Crystal, Space group, System, Functional, Result
MnBi2S2Te2, -, sheet, HSE06, largest spin moment on one atom 4.487 μB
HfN6Ti5, #2, +1.2% biaxial strain parallel to (100), r2SCAN, theoretical band gap 0.00 eV